[r²SCAN] Au3MgBa3 in C2/m: resistivity times mean free path along worst axis = 33.2 ×10⁻¹⁶ Ω m²